Calculated properties

WC predicts that Nb2CN (P4/mmm, #123) (remark: doubtful: it includes the strain energy of another functional's geometry) has a mixing enthalpy with respect to Fm-3m NbC and Fm-3m NbN of -6.868 meV per atom.